{"compound": "α-cristobalite SiO₂(101) terminated by 4.9 non-geminal single silanol groups per nm²", "system": "reaction O-H* + SiMe3(NMe2) + H2O → O-SiMe3* + HNMe2 + H2O (first ligand exchange), cell cross-section 1.63 nm² parallel to the surface", "method": "HSE06-D3(BJ)//r2SCAN+rVV10", "remark": "not checked against measurements", "co-adsorption energy of both molecules before reaction (negative if bound) [eV]": -1.72, "reaction energy (from the separated reactants to the separated products) [eV]": -1.07, "reaction energy (from the separated reactants to the adsorbed products, before desorption) [eV]": -2.08, "desorption energy of both gaseous products [eV]": 1.01}